[DFT-HSE06] diamond cubic silicon (space group Fd-3m, cubic), V(Si)–Ga(Si) pair, net spin moment: 0 μB for charge +1, 1 μB for charge 0 (remark: from an extrapolated curve; such barriers missed their lab check, and real ones can be far lower): classical electron trapping barrier from configuration-coordinate potential energy curves, defect charge +1 before capture = 1.44 eV
[HISS] monoclinic hafnia (space group P2_1/c, monoclinic), P(Hf), net spin moment: 1 μB for charge 0, 0 μB for charge -1 (remark: one charge is never the lowest (negative U); such barriers missed their lab check, and real ones can be far lower): classical electron trapping barrier from configuration-coordinate potential energy curves, defect charge 0 before capture = 0.51 eV, ΔEb for e⁻ capture (Marcus), initial charge state 0 = 0.57 eV
[HISS] diamond-cubic germanium (space group Fd-3m, cubic), H(i)–C(Ge) pair, total magnetization (μB): 1 for q = 0, 0 for q = -1, metastable minimum for q = 0 (remark: it has rearranged away from the named sites; from an extrapolated curve; such barriers missed their lab check, and real ones can be far lower): classical electron trapping barrier from configuration-coordinate potential energy curves, defect charge 0 before capture = 0.07 eV, ΔEb for e⁻ capture (Marcus), initial charge state 0 = 0.10 eV, classical hole capture barrier at charge -1 from the configuration coordinate diagram = 0.00 eV, Marcus-theory energy barrier to hole capture, initial charge -1 = 0.00 eV
[HISS] β-silicon nitride, C(i), net spin moment: 0 μB for charge +2, 1 μB for charge +1 (remark: such barriers missed their lab check, and real ones can be far lower): classical hole capture barrier at charge +1 from the configuration coordinate diagram = 0.02 eV, Marcus-theory energy barrier to hole capture, initial charge +1 = 0.01 eV
[DD-r2SCAN] α-quartz silicon dioxide, Li(i), net spin moment: 1 μB for charge 0, 0 μB for charge -1 (remark: one charge is never the lowest (negative U); one vibration describes it poorly; such barriers missed their lab check, and real ones can be far lower): classical electron trapping barrier from configuration-coordinate potential energy curves, defect charge 0 before capture = 0.05 eV, ΔEb for e⁻ capture (Marcus), initial charge state 0 = 0.00 eV
[DFT-HSE06] HfZrO4 (space group Pc), W on Hf's site, net spin 3 μB at charge -1 and 2 μB at charge -2 (remark: one charge is never the lowest (negative U); from an extrapolated curve; such barriers missed their lab check, and real ones can be far lower): classical electron trapping barrier from configuration-coordinate potential energy curves, defect charge -1 before capture = 0.06 eV, ΔEb for e⁻ capture (Marcus), initial charge state -1 = 0.07 eV
[DFT-HSE06] 4H-SiC (space group P63mc), P on Si's site next to interstitial H, on the hexagonal site of Si, net spin 0 μB at charge +2 and 1 μB at charge +1, in a metastable form at charge +2 (remark: one charge is never the lowest (negative U); the pair isn't bound at some charges; one vibration describes it poorly; such barriers missed their lab check, and real ones can be far lower): classical hole capture barrier at charge +1 from the configuration coordinate diagram = 0.14 eV
[DD-r2SCAN] IGZO (space group P2/m, monoclinic), O(i)–H(i) pair, cation-ordered structure, total magnetic moment 0 μB for q = +1 and 1 μB for q = 0, metastable configuration at q = +1 (remark: a lower electronic state was found; one charge is never the lowest (negative U); one vibration describes it poorly; such barriers missed their lab check, and real ones can be far lower): classical hole capture barrier at charge 0 from the configuration coordinate diagram = 0.22 eV
[HISS] corundum (aluminum oxide), Ru(i), net spin moment: 2 μB for charge +4, 1 μB for charge +3 (remark: the same atoms are lower as another defect; it has rearranged away from the named sites; an unsure charge correction; such barriers missed their lab check, and real ones can be far lower): classical hole capture barrier at charge +3 from the configuration coordinate diagram = 0.02 eV, Marcus-theory energy barrier to hole capture, initial charge +3 = 0.01 eV
[DFT-r2SCAN] beta-gallium(III) oxide, W(Ga), Ga sublattice position coordinated by 6 O atoms, mean separation 2.00 Å, total spin magnetization 1 μB (charge state +2), 2 μB (charge state +1) (remark: the host also self-traps holes; such barriers missed their lab check, and real ones can be far lower): classical hole capture barrier at charge +1 from the configuration coordinate diagram = 0.49 eV
[DFT-HSE06] wurtzite gallium(III) nitride, K(Ga), net spin moment: 0 μB for charge +2, 1 μB for charge +1 (remark: the spin is unsure; may be a broken-symmetry spin state; such barriers missed their lab check, and real ones can be far lower): classical hole capture barrier at charge +1 from the configuration coordinate diagram = 0.05 eV, Marcus-theory energy barrier to hole capture, initial charge +1 = 0.04 eV
[DFT-r2SCAN] wurtzite ZnO (space group P63mc), N on O's site, net spin 1 μB at charge 0 and 0 μB at charge -1 (remark: this level is far from its measurements; from an extrapolated curve; such barriers missed their lab check, and real ones can be far lower): classical hole capture barrier at charge -1 from the configuration coordinate diagram = 0.04 eV